Simulation summary

Q: What does GGA-PBEsol give for SnPbCSi [Pmm2] (1/1 superlattice)?
A: The mean atomic volume is 22.4 Å^3/atom.